HSE06 (relaxed in HSE06) run on F on O's site in amorphous In-Ga-Zn oxide (In:Ga:Zn = 2:3:1), at an O site originally bonded to Ga at 1.91 Å, Zn at 1.95 Å, Zn at 1.98 Å, In at 2.20 Å (remark: a learned potential made the glass; not checked against measurements; one site in one model; a lower form of another sort isn't counted) finished: Fermi level, counted upwards from the conduction band minimum, at which the ion takes two electrons and parts into a neutral O vacancy and a distant ion (charge +1) = 0.20 eV
B3LYP-D4/C-PCM run on first intermediate in the aqueous cleavage of the Si-Sb bond of SiH2(OH)-SbH2 (a cluster model of antimony-doped silicon) by water (helped by NH3), 3 further explicit waters, etchant at 1 mol/L, associative path; at this point: adduct finished: Si–Sb(leaving group) distance = 2.638 Å
PBEsol run on Ru30Si45N25 in amorphous form, melt-and-quench method (remark: a learned potential made the glass) finished: volumetric mass density = 6.03 g/cc
ωB97M-V//r2SCAN+rVV10 run on bare anatase TiO2(101) surface, reaction Ti(tfac)3* + Htfac(g) → Ti(tfac)4* + H* (on O) (tfac = trifluoroacetylacetonate) at a top Ti atom (originally bonded to 5 O), 1.55 nm² supercell (remark: not checked against measurements; a state may be metastable; crowded by its periodic images) finished: ΔE of ligand uptake = -1.31 eV